| Crystal | System | Method | Remark | Result |
|---|---|---|---|---|
| non-crystalline SiO2 with 4.1 surface OH groups per square nanometer | SiH2I2 adsorbed, at a gas pressure of 10 Pa, in a 1.45 nm² simulation cell | transition-state theory on HSE06-D3(BJ)//r2SCAN+rVV10 | not checked against measurements; one patch of a glass that a learned potential made; the slab has a lower form | log10 of the equilibrium fractional coverage by the intact molecule, ignoring reactions (250 °C) -4.4 |
| amorphous Si3N4 film surface with NH2 and NH site densities of 4.3 and 4.3 nm⁻², respectively | bis(acetylacetonato)dioxomolybdenum adsorbed on a full inhibitor layer of acetic acid (bound by AcOH + NH2* → C2H3O2* + NH3; 4.3 per nm²), less one molecule per cell,, at a gas pressure of 10 Pa, in a 1.16 nm² simulation cell | transition-state theory on r2SCAN+rVV10 | not checked against measurements; crowded by its periodic images; one patch of a glass that a learned potential made; the slab has a lower form; with estimated vibrations | log10 of the equilibrium fractional coverage by the intact molecule, ignoring reactions (250 °C) -5.4 |
| bare W(110) slab | MoCl5 adsorbed on a full inhibitor layer of 1,2-ethanedithiol (bound by ethanedithiol → C2H4* + 2 S* + H2; 2.0 per nm²), less one molecule per cell,, at a gas pressure of 10 Pa, in a 1.48 nm² simulation cell | transition-state theory on rev-vdW-DF2//r2SCAN+rVV10 | not checked against measurements; the inhibitors move aside, over an unknown barrier; with estimated vibrations | log10 of the equilibrium fractional coverage by the intact molecule, ignoring reactions (400 °C) 0.0 |